Calculated properties

Calculations on a RuAl/Hf0.5Zr0.5O2/RuAl capacitor (polar Pca2_1 (001) film, (110) electrodes, short-circuited) (8 cation planes thick, ordered alloy, CsCl-type RuAl strained to fit the film, abrupt single-domain model, polarization counted from cubic fluorite, with 1/2 O added for each outermost cation at its top interface) with LDA on r2SCAN+rVV10 geometries (remark: not checked against measurements; such voltages were far off in lab checks, mostly with the wrong sign) yield a built-in potential Vbi (n-type Schottky barrier at the top electrode minus that at the bottom, at D = 0) of 0.01 V.
With RPBE on r2SCAN+rVV10 geometries, we obtain for a shorted capacitor of polar (Pca21) Hf0.5Zr0.5O2 (001) on Ti-ended TiN(111) and under W(110) (8 cation planes thick, ordered alloy, rock-salt TiN and bcc W strained to fit the film, abrupt single-domain model, polarization counted from cubic fluorite) (remark: not checked against measurements; such voltages were far off in lab checks, mostly with the wrong sign) a built-in potential Vbi (n-type Schottky barrier at the top electrode minus that at the bottom, at D = 0) of 0.92 V.
With LDA on r2SCAN+rVV10 geometries, we obtain for an MFM capacitor at V = 0 (film: Pca21 Hf0.5Zr0.5O2 (001), both electrodes: W (110)) (8 cation planes thick, ordered alloy, bcc W strained to fit the film, abrupt single-domain model, polarization counted from cubic fluorite, with Nb in place of the metal of the electrode's first plane at its top interface) (remark: not checked against measurements; such voltages were far off in lab checks, mostly with the wrong sign) a built-in potential Vbi (n-type Schottky barrier at the top electrode minus that at the bottom, at D = 0) of -0.45 V.